With optB88-vdW//rev-vdW-DF2, we obtain for SiH2I adsorbed at Ni/Si-terminated NiSi(111) with 0.6 nm⁻² of pre-adsorbed iPr-dad (1.54 nm² cell, iPr-dad: 1,4-diisopropyl-1,4-diazabutadiene) (remark: the same calculation in rev-vdW-DF2 missed its lab check on clean surfaces) a formation energy w.r.t. SiH4(g) + HI(g) + H2(g) of -1.98 eV. Calculations on a short-circuited CoSi2(001)/Hf0.5Zr0.5O2(001)/CoSi2(001) capacitor with a ferroelectric Pca2_1 film and Si-terminated electrodes (8 cation planes thick, ordered alloy, fluorite-type CoSi2 strained to fit the film, abrupt single-domain model, polarization counted from cubic fluorite, with 1/2 O added and 1/2 H added for each outermost cation at its top interface, polarized away from the top interface) with LDA on r2SCAN+rVV10 geometries (remark: not checked against measurements; the electrode is strained by up to 5.1%; an electrode reconstructed) yield a change in conduction band offset at the top electrode relative to the stoichiometric interface of 0.78 eV. Calculations on an O atom (in C5H7O2; bonded to C, and to Hf of the surface) of reacted acetylacetone (enol) (split into C5H7O2 (on Hf) and H (on O)) on hydroxylated (-111) facet of m-HfO2 bearing 2.3 terminal and 2.3 bridging OH groups plus 2.3 adsorbed H2O per nm² (coverage 0.76 per nm²) with HSE06 ΔSCF on r2SCAN+rVV10 geometries (remark: not checked against measurements; other products may be lower) yield an O 1s binding energy shift relative to O bonded to C in gas-phase acetylacetone of -0.86 eV. Calculations on the insertion reaction SiH(CH3)3 + SiF2 → CH3Si(CH3)2SiHF2 in the gas phase with PW6B95-D3(BJ)//ωB97X-D3(BJ) (remark: the same calculation in ωB97M-V missed its lab check on activation energies) yield a ΔH‡ (298 K, singlet path, vs. separated reactants) of 82.9 kJ mol⁻¹.